Computed values

According to r²SCAN, Mg4Zn3 in No. 139 has a DOS(EF) of 0.30 per eV per atom.

According to r²SCAN, CuRh5Y6 in No. 65 has a DOS(EF) of 0.52 per eV per atom.

According to r²SCAN, Al8Cr4Yb in No. 139 has a DOS(EF) of 0.38 per eV per atom.

According to r²SCAN, HfMn6Al6 in Imm2 has a DOS(EF) of 0.37 per eV per atom.

At the r²SCAN level, C2CrGa2Ta3 in No. 156 shows a DOS(EF) of 0.36 per eV per atom.

At the r²SCAN level, Pd2PtY in No. 123 shows a DOS(EF) of 0.48 per eV per atom.

At the r²SCAN level, Cu3In2Ni3 in No. 47 shows a DOS(EF) of 0.34 per eV per atom.

At the r²SCAN level, Fe2Pd3Pt3 in No. 47 shows a DOS(EF) of 0.62 per eV per atom.

At the r²SCAN level, AuCoY4 in No. 2 shows a DOS(EF) of 0.72 per eV per atom.

According to r²SCAN, Nb4GaC2 in Cmcm has a DOS(EF) of 0.42 per eV per atom.

At the r²SCAN level, Be13Sc in No. 226 shows a DOS(EF) of 0.20 per eV per atom.

According to r²SCAN, GaPY2 in No. 63 has a DOS(EF) of 0.41 per eV per atom.